Computed values

PBEsol ΔSCF on r2SCAN+rVV10 geometries run on adsorbate-free (111) surface of CoSi₂ with Si/Co/Si as its top three atomic layers, surface Co atom (bonded to 7 Si, and to S of the adsorbate; 0.3 Å below the adsorbate-free surface's top heavy atom) beside intact adsorbed EtSH, 0.91 nm⁻² coverage (remark: its lab check passed, but had no case like this; its calibration, in a metal, may not carry over) finished: BE(Co 2p3/2) relative to the Fermi edge with single-line experimental calibration = 778.46 eV